Calculated properties

When rhombohedral Zr2SnB (R-3m) is calculated with PBEsol+SOC, the average DOS within approximately ±0.2 eV of the Fermi level is 0.310 states/eV per atom. When Co2Ag2CuNi (C2/m) is calculated with HSEsol, the magnetic moment is 0.8 μB/atom. When hexagonal EuCu2Al3 (P6/mmm) is calculated with PBEsol+U, the degree of spin polarisation around E_F is 4.07 % and the maximum site-projected spin moment is 6.679 Bohr magnetons. We ran DFT (PBEsol) on K2UF6 (P-62m) and found that its bulk modulus B_0 is 49 GPa. When tetragonal Y4LuP5 (I4/m) (+3% biaxial strain in the (001) plane) is calculated with r2SCAN meta-GGA, the unit cell dimension a is 9.204 Å, the lattice constant c is 5.604 Å, the mass density is 4.795 g/cc, the mean nearest-neighbour distance is 2.802 Å, the shortest center-to-vertex distance in the P coordination polyhedron is 2.802 Å and the d_max from P to its first coordination shell is 2.938 Å. We ran HSE06 hybrid DFT on rhombohedral MgPb4S5 (R-3m) (-0.5% uniaxial strain along [11-20]) and found that its computed smallest valence-to-conduction band gap at the same k-point is 1.070 eV, its strain energy per atom is 0.141 meV atom⁻¹ and its axial stress under uniaxial loading (tensile positive) is -0.322 GPa. When rhombohedral Sn5C4O (R-3m) is calculated with DFT (PBEsol), the wavenumber of the lowest-lying optical phonon at the Brillouin zone centre (negative if imaginary) is -64.59 cm^-1. We ran r2SCAN meta-GGA on monoclinic CaZnIn (C2/m) and found that its V/N is 24 Å3/atom. When monoclinic La6SiC2I6 (C2/m) is calculated with rev-vdW-DF2, the ΔE_f is -1.2 eV per atom. We ran PET-OMat-S (machine-learned potential) on HfTi5Ge4 (P4/m) and found that its ΔE_f is -0.6 eV per atom. We ran r2SCAN meta-GGA on hexagonal BaCo2Ge (P6_3/mmc) (remark: doubtful) and found that its V/N is 22 Å3/atom. We ran DFT (PBEsol) on tetragonal Al3MoRu2 (P4/mmm) and found that its computed electronic band gap is 0.0 eV.